Simulation summary

At the RPBE//r²SCAN+rVV10 level, the reaction O-Si(SiCl3)Cl2* + glycol → O-Si(SiCl3)Cl(OCH2CH2OH)* + HCl (co-reactant's ligand exchange; following O-H* + Si2Cl6 → O-Si(SiCl3)Cl2* + HCl; the grafted Si is bonded to one O of the surface; SiCl3 = trichlorosilyl) on hydroxylated α-cristobalite SiO2(101) (single silanols, 4.9 OH/nm²) (lateral cell size 1.63 nm²) (remark: not checked against measurements) shows an adsorption energy before reaction (negative if bound) of -0.08 eV, a reaction energy (from the separated reactants to the separated products) of 0.02 eV, a reaction energy (from the separated reactants to the separated products, at the best site found) of -0.18 eV, a reaction energy (from the separated reactants to the adsorbed products, before desorption) of -0.15 eV and a desorption energy of the gaseous product of 0.17 eV.
At the HISS level, Nb on Hf's site next to interstitial H in monoclinic HfO2 (P21/c) (net spin 1 μB at charge +1 and 0 μB at charge 0, in a metastable form at charge +1) (remark: a lower electronic state was found; such values missed their lab check) shows a relaxation energy (charge +1, from the geometry of charge 0) of 3.33 eV and a relaxation energy (charge 0, from the geometry of charge +1) of 2.28 eV.
At the r²SCAN+rVV10 level, the band of the bend of CH bonded to two C and Ru (mixed with the C-C stretch of CH bonded to two C and Ru; twist of CH2 bonded to two C; the 2nd highest in wavenumber of 5 such; 4 modes per cell) at the reacting site after the step Ru(EtCp)2 → C14H17Ru* + H* (Ru(EtCp)2 dissociates at a C-H bond of an ethyl's CH3) on bare Ir(111) (1.0 nm² cell) (remark: such values missed their lab check in r2SCAN+rVV10; the product may have lower forms) shows a harmonic wavenumber of the band's lowest mode of 1227 cm-1 and a harmonic wavenumber of the band's highest mode of 1282 cm-1.
According to r²SCAN+rVV10, a surface Ru atom (bonded to O and 9 Ru, and to Zn of the adsorbate; 1.1 Å below the adsorbate-free surface's top heavy atom; one of 3 alike) beside reacted ZnMe2 (split into CH3Zn (on Ru) and CH3 (on Ru)) on Ru(0001), with a quarter layer of O in hcp hollows (2×2) (coverage 0.99 per nm²) (remark: other products may be lower) has a bond length Ru-O of 2.01 Å, a shortest bond length Ru-Ru of 2.57 Å, a longest bond length Ru-Ru of 2.85 Å and a bond length Ru-Zn (to the adsorbate) of 2.68 Å.
According to r²SCAN ΔSCF on r²SCAN+rVV10 geometries, an O atom (in C2H3O2; bonded to C, and to Al of the surface) of reacted acetic acid (split into C2H3O2 (on Al) and H (on O)) on Al2O3 (amorphous, bare surface) (adsorbed at an areal density of 0.90/nm²) (remark: not checked against measurements; one small patch, and a learned potential made the glass; other products may be lower) has a core-level O 1s binding-energy shift (relative to O bonded to C in gaseous AcOH) of -0.13 eV, an initial-state part of the O 1s shift (relative to O bonded to C in gaseous AcOH) of 0.94 eV and a final-state (screening) part of the O 1s shift (relative to O bonded to C in gaseous AcOH) of -1.07 eV.
At the rev-vdW-DF2//r²SCAN+rVV10 level, initially bare Rh(111), after adsorbing 8.0 O per nm² (0.75 nm² cell) (remark: r2SCAN+rVV10 missed its lab check on level shifts; r2SCAN+rVV10's magnetism here may be an artefact) shows a work function of 6.32 eV and a change in work function from the unmodified surface of 0.88 eV.
According to r²SCAN molecular dynamics, the recoil ejection of SiBr from the surface of initially bare Si(100), with buckled dimers (p(2×2)), then modified (added HBr: 0.8 per nm²) (kick along the outward normal to the group SiBr as a whole, which has 3 Si-Si bonds to the surface and whose Si lies 2.09 Å below the highest atom, 1.18 nm² cell at 0 K, one trajectory after a recoil of 17.86 eV) has a kinetic energy of the SiBr along the normal (at 74.77 fs) of 8.71 eV, a kinetic energy of the SiBr along the normal (at 89.33 fs) of 7.95 eV, a kinetic energy of the SiBr along the normal (at 102.41 fs) of 7.49 eV and a kinetic energy of the SiBr along the normal (at 115.61 fs) of 7.17 eV.
At the r²SCAN molecular dynamics level, one impact of a neutral 15 eV Ar atom on Mo(110) surface with θ_O = 0.5 ML in threefold hollow sites and (2×1) order (incident along the normal, on a line that passes 0.97 Å from Mo 0.1 Å below the top and 1.70 Å from Mo at the top, slab at 0 K, depths below the host's highest atom, negative above it) (remark: one trajectory, not a mean) shows a gain in potential energy (at 52.7 fs) of 5.71 eV, a gain in potential energy (at 67.5 fs) of 5.72 eV, a gain in potential energy (at 81 fs) of 6.68 eV, a gain in potential energy (at 94.1 fs) of 6.53 eV, a gain in potential energy (at 107 fs) of 6.72 eV and a gain in potential energy (at 119.9 fs) of 7.25 eV.